First-principles data

According to PBEsol, orthorhombic ordered Zr0.5Ti0.5O2(100) (Pmn2_1, No. 31) (7.8 Å thick) has a surface formation energy of 0.49 J/m^2.
According to r²SCAN, the (111) surface of antifluorite Mg2Ge (Fm-3m) (3.7 Å film) has a surface formation energy of 0.70 J/m^2.
According to r²SCAN, neutral H at an interstitial site (H_i) in orthorhombic potassium tantalum niobium oxide (K3TaNb2O9) (Amm2, No. 38) (30 atoms per supercell) (remark: doubtful) has a total spin moment ms of the cell of 0.186 μB and a largest on-site spin moment of 0.037 μB.
At the optB88-vdW level, a neutral vacant Al site (Va_Al) (4-fold site) in rhombohedral intermetallic PtCuAl4 (R-3m, No. 166) (24-site supercell, all Δμ = 0 relative to the elemental phases) (remark: doubtful: it includes the strain energy of another functional's geometry) shows a formation energy of 1.83 eV.